Calculated properties

RuKF4 (space group P21/c) by r2SCAN => formation enthalpy -2.30 eV per atom
TlY2O3Cl3 (space group P-3m1) by r2SCAN+rVV10 => formation enthalpy -2.63 eV per atom
PdAu2Ga6 (space group I4/mmm) by r2SCAN => formation enthalpy -0.29 eV per atom
rhombohedral cesium germanium chloride (space group R3m) by r2SCAN => formation enthalpy -1.54 eV per atom
VMnF5 (space group C2/c) by r2SCAN => formation enthalpy -3.11 eV per atom
Ru2CaBa3O9 (space group P-3m1) by r2SCAN => formation enthalpy -2.38 eV per atom
SrMgO2 (space group P4/nmm) by HSE06 => formation enthalpy -2.67 eV per atom
AlRaGeH (space group P3m1) by r2SCANh => formation enthalpy -0.56 eV per atom
Tl2Ca2O5 (space group Cmcm) by r2SCAN => formation enthalpy -1.87 eV per atom
Mn3Co2LiO8 (space group Cm) by r2SCAN => formation enthalpy -1.86 eV per atom
Ga2HfF6 (space group R-3) by r2SCAN+rVV10 => formation enthalpy -3.01 eV per atom
Y2GeI2 (space group P-3m1) by r2SCAN+D4 => formation enthalpy -1.45 eV per atom
Pa3Ge7Si2 (space group P4/mmm) by r2SCAN => formation enthalpy -0.38 eV per atom
Ta2Zr6C7 (space group Fm-3m) by r2SCAN => formation enthalpy -0.88 eV per atom
VWB3 (space group Cmcm) by PBE => formation enthalpy -0.58 eV per atom
Fe4AgKO8 (space group R3m) by r2SCAN+U => formation enthalpy -1.34 eV per atom